[LAK on r2SCAN geometries] amorphous InGaZnO4 of low density (5.53 g/cm³), Zn atom (bonded to 4 O; 3.59 Å from the defect) at an O vacancy (charge 0; the missing O was bonded to 2 In and 2 Zn; nearest metals In at 1.6 Å, In at 1.9 Å, Zn at 2.4 Å, Zn at 3.1 Å and Ga at 3.6 Å) (remark: such values missed their lab check; a learned potential made the glass): quadrupole coupling C_Q of ⁶⁷Zn = 37.5 MHz